{"formula": "the 180° domain wall on (010) in polar orthorhombic (Pca21) ZrO2", "case": "with the tetragonal pattern reversed and the polar layers in register, which is locally Pbca, strained across the polar axis by 0% along a and +1.5% along b", "xc": "r2SCAN", "remark": "not checked against measurements", "σDW [mJ/m²]": 4.7, "areal energy barrier for the whole domain wall to move by one step, oxygen not leaving its cation tetrahedron [mJ/m²]": 470.9, "polarization step across the wall, oxygen staying in its cation tetrahedron [μC/cm2]": 97.7}